At the HISS level, a (100)-cut slab of YIr2P2 (≈8-Å-thick layer with the outermost Ir substituted by Co, indices in the ordered crystal's lattice basis) shows a density of states within about 0.2 eV of the Fermi level of 0.291 states/eV per atom.